{"formula": "scandium aluminum telluride (ScAl2Te4)", "sg": "Imma", "xc": "PET-MAD-S 1.6 (machine-learned potential)", "shear modulus (Hill average) [GPa]": 21.97, "Young's modulus (Hill average) [GPa]": 57.21, "highest zone-centre vibration of the computed cell [cm⁻¹]": 294.2, "Poisson's ratio (Hill average)": 0.302, "longitudinal speed of sound in a polycrystal [km/s]": 3.978, "transverse speed of sound in a polycrystal [km/s]": 2.119}